Computed values

r2SCAN ΔSCF gives a Ru atom (bonded to 11 Ru at 2.64 to 2.73 Å and 1 Al at 2.77 Å; bonded to the added Al; 2.0 Å into the electrode from the electrode's outer plane) at Al on Ru's site (in the electrode's outer plane) in a stack of Ru(0001)/a-SiO2/Ru(0001) MIM structure with 1.1 added oxygen atoms per nm² (remark: atoms' shifts narrowly missed their lab check; one small model of the interface) a core-level Ru 3d binding-energy shift (relative to the same atom without the defect) of -0.29 eV.